At the ωB97M-V//r2SCAN+rVV10 level, the reaction Sn-O-H* + HfCl4 → Sn-O-HfCl3* + HCl (next cycle's ligand exchange; following O-H* + SnCl4 → O-SnCl3* + HCl and then O-SnCl3* + H2O → O-SnCl2(OH)* + HCl and then O-SnCl2(OH)* + H2O → O-SnCl(OH)2* + HCl and then O-SnCl(OH)2* + H2O → O-Sn(OH)3* + HCl; the grafted Sn is bonded to one O and one OH of the surface) on silanol-terminated SiO₂(101) in the α-cristobalite structure, α_OH = 4.9 OH/nm² (single silanols only) (1.63 nm² cell) (remark: r2SCAN+rVV10 missed its lab check on barriers; a lower path may exist) shows a ΔE‡ (from the adsorbed state) of 1.04 eV, an E_TS relative to separated reactants of -0.84 eV, an E_b,rev referenced to the adsorbed products of 0.04 eV and an E_a,overall incl. desorption (largest energy increase from any state to a later one) of 1.44 eV.
At the r2SCAN level, a Zn atom (bonded to 4 O; 2.20 Å from the defect) at an O vacancy (charge 0; the missing O was bonded to 3 In and 1 Zn; nearest metals In at 1.3 Å, In at 2.1 Å, Zn at 2.2 Å, In at 2.9 Å and Ga at 3.0 Å) in glassy InGaZnO₄ (remark: such values missed their lab check; a learned potential made the glass) shows a ⁶⁷Zn quadrupole coupling constant (C_Q) of -18.0 MHz and an asymmetry η_Q of the quadrupole coupling tensor of 0.22.
At the scalar-relativistic PBE0 level, a free pair of neutral boron and sulfur atoms (lowest electronic state found, relative to the separate atoms) (remark: not checked against measurements) shows an interatomic potential at 1.3 Å of -2.452 eV and an interatomic potential at 1.4 Å of -4.652 eV.
According to r2SCAN + a Boltzmann size-effect model, AuCu3-type MgPd₃ ((110) top surface, current along [001], single crystal with fully diffuse surfaces) (remark: not checked against measurements; its bulk resistivity comes from a calculation that missed its lab check) has a resistivity at 295 K for a film thickness of 5 nm of 18.7 uOhm cm, a resistivity at 295 K for a film thickness of 10 nm of 13.8 uOhm cm and a resistivity at 295 K for a film thickness of 20 nm of 11.0 uOhm cm.
According to optB88-vdW//rev-vdW-DF2, the reaction Ta(CO)* → Ta* + CO* on N-terminated ε-TaN(10-11) (remark: the same calculation in rev-vdW-DF2 missed its lab check; the top lies below the separated reactants or products) has an activation energy (E_a) relative to the adsorbed reactant state of 1.03 eV.
According to RPBE//r2SCAN+rVV10, the reaction C6H13S* → C6H12 + SH* at a full inhibitor layer of hexanethiol (bound by HexSH → C6H13S* + ½ H2; 6.1 per nm²) on bare W(110) surface (1.48 nm² cell) (remark: r2SCAN+rVV10 missed its lab check on layers' densities and losses; the reference surface relaxed to a lower form; the saddle may be that of another motion) has an activation energy E_a of 1.95 eV.
According to r2SCAN+rVV10 on rescaled r2SCAN geometries, H trapped at a vacancy of Si in Pd2Si in P-62m (the lowest of the inequivalent Si sites) (remark: not checked against measurements) has a base-10 logarithm of the number of vacancies per host atom needed to bind half of the hydrogen atoms at 100 °C of -11.3, a base-10 logarithm of the number of vacancies per host atom needed to bind half of the hydrogen atoms at 400 °C of -6.4 and a base-10 logarithm of the number of vacancies per host atom needed to bind half of the hydrogen atoms at 800 °C of -4.1.
At the scalar-relativistic ωB97M-V level, a free pair of neutral hydrogen and phosphorus atoms (lowest electronic state found, head-on collision, by centre-of-mass energy) (remark: not checked against measurements) shows an internuclear separation at closest approach for E = 1000 eV of 0.1138 Å and an internuclear separation at closest approach for E = 3000 eV of 0.0518 Å.
At the RPBE level, O diffusion along the Σ9 (114)[1-10] symmetric tilt grain boundary in bcc Mo (remark: the same calculation in r2SCAN missed its lab check) shows a segregation energy relative to the most stable site in bulk Mo (negative = favourable) of -2.30 eV.
According to transition-state theory on HSE06-D3(BJ)//r2SCAN+rVV10, the reaction O-[C4H12NSi]* + Ru(EtCp)2 → O-Ru(EtCp)* + [C4H12NSi]EtCp (Ru(EtCp)2 = bis(ethylcyclopentadienyl)ruthenium) at a full inhibitor layer of bis(dimethylamino)dimethylsilane (bound by SiMe2(NMe2)2 + H* → SiC4H12N* + C2H7N; 2.0 per nm²) on β-Si3N4(0001) with 6.0 OH and 6.0 NH per nm² (1.50 nm² cell, gas at 10 Pa) (remark: not checked against measurements; from a constrained structure, not a true saddle; the slab has a lower form; with estimated vibrations) has a log10 of the surface reaction rate constant relative to the adsorbed state, k in s⁻¹, T = 250 °C of -71.6.
At the r2SCAN ΔSCF level, the Hᵢ–C(O) center in sapphire (Al₂O₃) (charge -1, atom: C with 1 H at 1.08 Å and 4 Al at 1.88 to 1.97 Å, part of the defect) (remark: such values missed their lab check; less sure, as charge may have moved towards the hole) shows a C 1s core-level shift with respect to C_Al in the +1 charge state of -11.96 eV and a final-state contribution to the C 1s core-level shift relative to C on the Al site in charge state +1 of -0.30 eV.
According to transition-state theory on rev-vdW-DF2//r2SCAN+rVV10, (ethylcyclopentadienyl)(pyrrolyl)ruthenium adsorbed on Cu₂O(100) with bridging OH at an areal density of 5.6/nm², standing in for copper's native oxide (1.43 nm² cell) (remark: not checked against measurements) has an Arrhenius activation energy of molecular desorption at 250 °C of 0.86 eV, a log10(k_des/s⁻¹) for molecular desorption at 150 °C of 7.7, a log10(k_des/s⁻¹) for molecular desorption at 250 °C of 9.7, a log10(k_des/s⁻¹) for molecular desorption at 350 °C of 11.0 and a log10(k_des/s⁻¹) for molecular desorption at 450 °C of 11.9.
At the r2SCAN molecular dynamics level, a recoil event initiated on the silicon sublattice of Si in Fd-3m, No. 227 (bonded to 4 Si, 144-atom cell at 0 K, kicked about 3° off [311], 32° from pointing at a bonded neighbour, on a line that passes 1.2 Å from the Si atom 2.0 Å ahead, one trajectory after a recoil of 11.9 eV) shows a kinetic energy of the primary knock-on atom at 38.67 fs of 0.94 eV and a kinetic energy of the primary knock-on atom at 55.06 fs of 0.59 eV.
At the r2SCAN level, C on As's site at the As core of the Lomer edge dislocation in GaAs in F-43m (Burgers vector 1/2⟨110⟩, line along ⟨110⟩, glide plane (001), core structure: 5/7 ring, one defect per 16.0 Å of line) (remark: this method missed its lab check in Si; the clean dislocation would itself be charged; includes the potential of a charged line, which depends on the cell; the crystal between the cell's cores is strongly sheared) shows a defect–dislocation binding energy for q = -1, positive for attraction of 1.44 eV.
At the r2SCAN level, an In atom (bonded to 5 O; 2.70 Å from the defect) at interstitial H (charge +1; as a hydroxyl; nearest metals In at 2.4 Å, Ga at 2.6 Å, In at 2.7 Å, In at 2.9 Å and Ga at 3.2 Å) in a-InGaO (In:Ga = 3:1) (remark: not checked against measurements; a learned potential made the glass; without the cell's charged background, about 0.2 eV higher per unit of positive charge; with the core hole its sign may differ) shows an initial-state In 1s core-level binding energy shift relative to the In average in the defect-free film of 0.47 eV and a defect-induced initial-state shift in the In 1s binding energy of the same atom of 0.27 eV.
At the HSE06 on r2SCAN+rVV10 geometries level, Gd,Si-codoped polar orthorhombic (Pca2_1) ZrO₂ with Gd on 12.5% and Si on 6.25% of the cation sites and compensating vacancies on 3.12% of the O sites (stress-free, one quasi-random Zr26Gd4Si2O62 cell, lowest unconstrained path found for polarization reversal in 32 formula units) (remark: the polar phase is strongly distorted; 4f levels left out) shows a computed band gap (at the transition state) of 4.51 eV.